Computed values

## CsBaP (space group P4/nmm)
r2SCAN results
V/N: 43.1 Å³/atom

## Pt4B3 (space group Cm)
PBE results
V/N: 13.9 Å³/atom

## La2SnGe2 (space group P4/mbm)
PBEsol results
V/N: 25.5 Å³/atom

## NaBaSb (space group P63/mmc)
r2SCAN+rVV10 results
V/N: 34.5 Å³/atom

## Ti8O11 (space group P1)
r2SCAN+U results
V/N: 10.9 Å³/atom

## Li3CoCr3O8 (space group R-3m)
r2SCAN+U results
V/N: 9.2 Å³/atom

## Zn2AlSn7 (space group P-1)
r2SCAN results
V/N: 29.7 Å³/atom

## NiPt2In6 (space group I4/mmm)
r2SCAN results
V/N: 21.1 Å³/atom